Compound  Symmetry  System  Method  Total magnetic moment per atom [μB per atom]
Mn2NiPd (110) surface  P4/mmm  8.1 Å thick layer  vdW-DF-C09  2.2
manganese monophosphide  -  (001)-oriented film, ~9 Å thick, outermost P replaced by B  DFT-PBE  0.7